First-principles data

Task: estimate the DFT (r2SCAN) result for Fe2Ga (P6222).
Answer: magnetization M 1.7 μB/atom